Simulation summary

Calculations on an In atom (bonded to 5 O at 2.03 to 2.42 Å) in amorphous InGaZnO<sub>4</sub> generated with a cooling rate of 270 K/ps (non-defective cell, melt-quench realization 3) with r²SCAN (remark: such values missed their lab check, which had only other elements; a learned potential made the glass) yield a quadrupole coupling C_Q of ¹¹⁵In of 235 MHz and a field-gradient asymmetry η of 0.56.